Calculations on BN (P-6m2) with r2SCAN+rVV10 yield a density of 2.34 g/cm^3, an energy relative to competing phases of -1250 meV/atom and a cohesive energy Ec of 6.96 eV/atom. Measurements on BN (cubic, zincblende, F-43m) find a density of 3.48 g/cm³ (theoretical density). Measurements on BN (phase not stated) find a cohesive energy of 1299 kJ/mol (heats of formation).
With r2SCAN+D4, we obtain for H₄POBr (Cm) a density of 2.05 g/cm^3 and an energy relative to competing phases of 136 meV/atom.
Calculations on VCaN₂ (P2₁/m) with DFT-r2SCAN yield a density of 3.96 g/cm^3, an energy relative to competing phases of 85 meV/atom and a cohesive energy Ec of 5.40 eV/atom.
Calculations on FeMn₄Sb₅ (C2/m) with DFT-r2SCAN yield a density of 6.99 g/cm^3, an energy relative to competing phases of 33 meV/atom, a cohesive energy Ec of 3.19 eV/atom and a density of states at the Fermi level of 0.46 per eV per atom.
Calculations on HfLi₄GeN₄ (P2₁/m) with DFT-r2SCAN yield a density of 5.54 g/cm^3 and a cohesive energy Ec of 4.47 eV/atom.
Calculations on MnLaCaO₄ (I4mm) with r2SCAN+U yield a density of 5.47 g/cm^3, an energy relative to competing phases of 60 meV/atom and a density of states at the Fermi level of 0.16 per eV per atom.
With rev-vdW-DF2, we obtain for SnGeTe₂ (R3m) a density of 6.18 g/cm^3 and an energy relative to competing phases of 11 meV/atom.
Calculations on W3OsB2 (Fmm2) with DFT-r2SCAN yield a density of 17.64 g/cm^3, an energy relative to competing phases of 64 meV/atom, a cohesive energy Ec of 7.61 eV/atom and a density of states at the Fermi level of 0.62 per eV per atom.
With DFT-r2SCAN, we obtain for Rh₄LaSb₁₂ (Im3̄) a density of 8.06 g/cm^3, an energy relative to competing phases of 86 meV/atom, a cohesive energy Ec of 3.80 eV/atom and a density of states at the Fermi level of 0.71 per eV per atom.
Calculations on PtLi (Fd3̄m) with DFT-PBE yield a density of 11.57 g/cm^3, an energy relative to competing phases of 206 meV/atom, a cohesive energy Ec of 3.98 eV/atom and a density of states at the Fermi level of 1.15 per eV per atom.
Calculations on LuCuTe2 (P3m1) with vdW-DF-cx yield a density of 7.69 g/cm^3 and an energy relative to competing phases of 43 meV/atom.
With DFT-r2SCAN, we obtain for CdEuSi (P6₃/mmc) a density of 6.60 g/cm^3, a cohesive energy Ec of 3.10 eV/atom and a density of states at the Fermi level of 0.31 per eV per atom.
Calculations on SrLa2Se4 (I-42d) with r2SCAN+rVV10 yield a density of 5.97 g/cm^3, an energy relative to competing phases of -17 meV/atom and a cohesive energy Ec of 5.41 eV/atom.
Calculations on bismuth copper oxytelluride (P4/nmm) with DFT-r2SCAN yield a density of 8.84 g/cm^3, an energy relative to competing phases of 23 meV/atom and a cohesive energy Ec of 3.41 eV/atom.
Calculations on TlTh₃N (Pm3̄m) with DFT-r2SCAN yield a density of 12.09 g/cm^3, an energy relative to competing phases of 38 meV/atom, a cohesive energy Ec of 5.69 eV/atom and a density of states at the Fermi level of 0.86 per eV per atom.
With DFT-r2SCAN, we obtain for CoAgCl₃ (R3̄c) a density of 4.47 g/cm^3, an energy relative to competing phases of 44 meV/atom and a cohesive energy Ec of 3.12 eV/atom.